First-principles data

MoAg3O3F3 (space group #146); r²SCAN; formation energy: -1.58 eV per atom
ScZr2O5Br (space group P21/m); HSE06+D3; electronic permittivity: 4.24; lowest optical vibration at Γ: 36 cm⁻¹; highest vibration at Γ, with the longitudinal shift: 759 cm⁻¹; least principal static permittivity: 8.48
Zn3AcN3 (space group #176); a calculation of effective masses (r2SCAN on HSE06's structure, without spin-orbit coupling); hole mass in the lightest direction: 0.15 mₑ; hole mass in the heaviest direction: 1.23 mₑ; holes' distance to the next band at their edge: 1.12 eV; electrons' least distance to the next band, among the states near their edge: 0.88 eV; holes' least distance to the next band, among the states near their edge: 0.90 eV; mean mass of the heavier carrier in r2SCAN: 0.37 mₑ
TbPO4 (space group #63); HSE (remark: 4f levels left out); calculated least direct gap: 8.20 eV
Cs2SnSb2 (space group Ibam), temperature: 300; Boltzmann equation in PET-MAD, on a structure that the potential relaxed and DFT didn't; mean lattice thermal conductivity at 300 K by the Boltzmann equation in a learned potential: 0.65 W/(m K); lattice thermal conductivity in its best direction at 300 K by the Boltzmann equation in a learned potential: 1.06 W/(m K); lattice thermal conductivity in its worst direction at 300 K by the Boltzmann equation in a learned potential: 0.39 W/(m K); ratio of the best direction's lattice thermal conductivity to the worst's at 300 K by the Boltzmann equation in a learned potential: 2.73; mean lattice thermal conductivity with one isotope of each element at 300 K by the Boltzmann equation in a learned potential: 0.66 W/(m K); mean width of the phonons, as a share of their frequency, at 300 K by the Boltzmann equation in a learned potential: 2.9 %
Co2FeP6 (space group #58); r²SCAN; static dielectric constant: 32.0
UPbO4 (space group #166); HSE; calculated least direct gap: 3.30 eV
Al2Ac2I (space group #166); r²SCAN; resistivity at 300 K: 28.7 μΩ cm
ZnAuGe (space group #216); r²SCAN; share of sunlight that a flat surface absorbs: 35 %; plasmonic quality −ε1/ε2 at 633 nm: 0.04; reflectance at 633 nm: 49 %; transmittance of daylight through a film 10 nm thick: 26 %; contrast of the reflectance between polarisations at 633 nm: 0 points; ratio of the second-greatest to the greatest of the three principal plasma energies: 1
Li4Br3Cl (space group #221); r2SCAN+rVV10; density: 3.27 g/cm³; energy above competing phases: 11 meV/atom; cohesive energy: 3.35 eV/atom
Cu2SrSiAs (space group #107); r²SCAN; resistivity at 300 K of a square wire 8 nm wide in r2SCAN: 36.0 μΩ cm
SbAsS3 (space group #33); at 0 K, r2SCAN+D4; largest clamped Pockels coefficient r: 10.44 pm/V; largest clamped n³r: 183.5 pm/V; largest clamped n³r over the permittivity along the field: 17.01 pm/V